Q: What does B2GP-PLYP-D3(BJ)//ωB97X-D3(BJ) give for the gas-phase dissociative ionization e⁻ + BH2(SiMe3) → BH(SiMe3)⁺ + H + 2 e⁻ (remark: not checked against measurements)?
A: The thermochemical threshold E_th(0 K) is 11.05 eV.

Task: estimate the CCSD(T)//ωB97X-D3(BJ) result for the gas-phase ion-pair formation e⁻ + RhO(OH) → Rh(OH)⁺ + O⁻ + e⁻ (remark: not checked against measurements; some of this molecule's thresholds have a large triples correction; a ground state's spin is unsure).
Answer: thermochemical threshold E_th(0 K) 11.31 eV

Q: What does r2SCAN-D4//ωB97X-D3(BJ) give for the gas-phase dissociative electron attachment e⁻ + SnCp2 → SnCp⁻ (rearranged) + Cp (remark: not checked against measurements)?
A: The thermochemical threshold E_th(0 K) is 1.68 eV.

Q: What does ωB97M-V//ωB97X-D3(BJ) give for the gas-phase dissociative electron attachment e⁻ + HfCp2Cl → HfCp2 + Cl⁻ (remark: not checked against measurements; a ground state's spin is unsure)?
A: The thermochemical threshold E_th(0 K) is 1.93 eV.

Task: estimate the PBE0-D3(BJ)//ωB97X-D3(BJ) result for the gas-phase dissociative ionization e⁻ + TaCl3(NEtMe) → TaCl3⁺ + NEtMe + 2 e⁻ (remark: not checked against measurements).
Answer: thermochemical threshold E_th(0 K) 11.34 eV

Task: estimate the PBE0-D3(BJ)//ωB97X-D3(BJ) result for the gas-phase dissociative ionization e⁻ + Al(NEt2)2 → Al(NEt2)⁺ + NEt2 + 2 e⁻ (remark: not checked against measurements).
Answer: thermochemical threshold E_th(0 K) 9.40 eV

Q: What does B2GP-PLYP-D3(BJ)//ωB97X-D3(BJ) give for the reaction SiHCl2I(g) + e⁻ → SiHClI⁻(g) + Cl(g) (remark: not checked against measurements)?
A: The thermochemical threshold E_th(0 K) is 2.02 eV.

Task: estimate the PBE0-D3(BJ)//ωB97X-D3(BJ) result for dissociative electron ionisation of an isolated Si3H8 molecule into SiH(SiH3)2⁺, atomic hydrogen and 2 outgoing electrons (remark: not checked against measurements).
Answer: thermochemical threshold E_th(0 K) 10.94 eV

Q: What does r2SCAN-D4//ωB97X-D3(BJ) give for the gas-phase dissociative electron attachment e⁻ + Zr(O)H2 → ZrH2⁻ + O (remark: not checked against measurements)?
A: The thermochemical threshold E_th(0 K) is 7.22 eV.

Task: estimate the CCSD(T)//ωB97X-D3(BJ) result for the gas-phase dissociative ionization e⁻ + Ag(PMe3) → Ag + PMe3⁺ + 2 e⁻ (remark: not checked against measurements).
Answer: thermochemical threshold E_th(0 K) 8.37 eV

Q: What does ωB97M-V//ωB97X-D3(BJ) give for dissociative electron ionisation of an isolated SnOCl2 molecule into SnCl2⁺, atomic oxygen and 2 outgoing electrons (remark: not checked against measurements)?
A: The thermochemical threshold E_th(0 K) is 12.12 eV.

Q: What does B2GP-PLYP-D3(BJ)//ωB97X-D3(BJ) give for the gas-phase dissociative electron attachment e⁻ + SiH3(NHtBu) → SiH2(NHtBu)⁻ + H (remark: not checked against measurements)?
A: The thermochemical threshold E_th(0 K) is 2.76 eV.

Task: estimate the PBE0-D3(BJ)//ωB97X-D3(BJ) result for the electron-impact fragmentation of TaCl4(NH2) gas into the cation TaCl3(NH2)⁺ and the atomic anion Cl⁻ (remark: not checked against measurements).
Answer: thermochemical threshold E_th(0 K) 7.08 eV

Q: What does B2GP-PLYP-D3(BJ)//ωB97X-D3(BJ) give for the gas-phase ion-pair formation e⁻ + SnMe2I → SnMeI⁺ + CH3⁻ + e⁻ (remark: not checked against measurements)?
A: The thermochemical threshold E_th(0 K) is 9.57 eV.

Q: What does PBE0-D3(BJ)//ωB97X-D3(BJ) give for the gas-phase ion-pair formation e⁻ + MeOCH2CH2OMe → CH2OMe⁺ + CH2OMe⁻ (rearranged) + e⁻ (parent molecule: 1,2-dimethoxyethane) (remark: not checked against measurements)?
A: The thermochemical threshold E_th(0 K) is 8.72 eV.

Task: estimate the r2SCAN-D4//ωB97X-D3(BJ) result for the gas-phase dissociative ionization e⁻ + WEtCl5 → WEtCl4⁺ + Cl + 2 e⁻ (remark: not checked against measurements).
Answer: thermochemical threshold E_th(0 K) 10.01 eV

Task: estimate the r2SCAN-D4//ωB97X-D3(BJ) result for the gas-phase dissociative electron attachment e⁻ + InMe(OEt) → In(OEt) + CH3⁻ (remark: not checked against measurements).
Answer: thermochemical threshold E_th(0 K) 0.77 eV

Q: What does PBE0-D3(BJ)//ωB97X-D3(BJ) give for the gas-phase dissociative ionization e⁻ + IrO(OH)2 → Ir(OH)2 + O⁺ + 2 e⁻ (remark: not checked against measurements; includes a large, rough spin-orbit shift; a ground state's spin is unsure)?
A: The thermochemical threshold E_th(0 K) is 18.64 eV.

Task: estimate the PBE0-D3(BJ)//ωB97X-D3(BJ) result for the ionizing collision of an electron with a free HOCO molecule producing CO2 + H⁺ + 2e (parent molecule: hydroxyformyl radical) (remark: not checked against measurements).
Answer: thermochemical threshold E_th(0 K) 13.62 eV

Q: What does PBE0-D3(BJ)//ωB97X-D3(BJ) give for the gas-phase dissociative ionization e⁻ + MoCl(NCMe) → Mo(NCMe)⁺ (rearranged) + Cl + 2 e⁻ (NCMe: acetonitrile) (remark: not checked against measurements; a ground state's spin is unsure)?
A: The thermochemical threshold E_th(0 K) is 10.15 eV.

Q: What does PBE0-D3(BJ)//ωB97X-D3(BJ) give for the gas-phase dissociative ionization e⁻ + GeH(OMe)2 → GeH(OMe)⁺ + OCH3 + 2 e⁻ (remark: not checked against measurements)?
A: The thermochemical threshold E_th(0 K) is 10.74 eV.

Task: estimate the r2SCAN-D4//ωB97X-D3(BJ) result for the gas-phase dissociative ionization e⁻ + GeCl2(NEt2) → GeCl(NEt2)⁺ + Cl + 2 e⁻ (remark: not checked against measurements).
Answer: thermochemical threshold E_th(0 K) 10.17 eV

Task: estimate the r2SCAN-D4//ωB97X-D3(BJ) result for the gas-phase dissociative electron attachment e⁻ + TeCl(NH2) → TeCl + NH2⁻ (remark: not checked against measurements).
Answer: thermochemical threshold E_th(0 K) 1.70 eV

Q: What does CCSD(T)//ωB97X-D3(BJ) give for the gas-phase electron-impact dissociative ionization CoF + e⁻ → Co⁺ + F + 2e⁻ (remark: not checked against measurements; a ground state's spin is unsure)?
A: The thermochemical threshold E_th(0 K) is 12.22 eV.